Calculated properties

| compound | system | theory | remark | thermodynamic charge transition level ε(+3/+2) referenced to the ZnO valence band maximum [eV] | thermodynamic charge transition level ε(+1/0) referenced to the ZnO valence band maximum [eV] |
|---|---|---|---|---|---|
| N on O's site near the interface of amorphous Al2O3 on ZnO(11-20) | 2.3 Å from interface 1 on the ZnO side | r²SCAN | one site in one model; one charge is only metastable; the same calculation in HSE06 missed its lab check | -0.28 | -0.10 |